Calculations on the O-H pair (O_N–H_i) in wurtzite aluminum nitride (space group P63mc) (charge +1, spin 1/2, about Cs symmetry, nucleus: Al with 4 N at 1.88 to 1.90 Å, 4.01 Å from the atom with the most spin) with r2SCAN on HSE06 geometries (remark: this charge is never the stable one; the isotropic part lacks core polarization) yield a ²⁷Al isotropic hyperfine coupling constant of 22.2 MHz and an axial part b of the aluminum-27 hyperfine interaction (A∥ = A_iso + 2b) of 2.21 MHz.

Calculations on the Mg-vacancy pair (MgAl–VO) in α-alumina (space group R-3c) (charge 0, spin 1/2, about C1 symmetry, nucleus: Al with 5 O at 1.84 to 1.96 Å, with the most spin) with r2SCAN on HSE06 geometries (remark: the isotropic part lacks core polarization) yield a ²⁷Al isotropic hyperfine coupling constant of 203 MHz and an axial part b of the aluminum-27 hyperfine interaction (A∥ = A_iso + 2b) of 16.3 MHz.